First-principles data

At the PET-OMat-S (machine-learned potential) level, Mo3AsP2 (No. 190) shows an enthalpy of formation of -0.51 eV per atom.

According to PET-OMAD-S+D3(BJ) (machine-learned potential), Hf2Se4Br3Cl (P1) has an enthalpy of formation of -1.26 eV per atom.